Benchmark for TbCo4B4 (P42/nmc)

Lattice constant c. Calculations give 6.985 Å with DFT-PBE. Measurements give 7.03 Å (298 K).

Lattice constant a. Calculations give 5.008 Å with DFT-PBE. Measurements give 5.038 Å (298 K).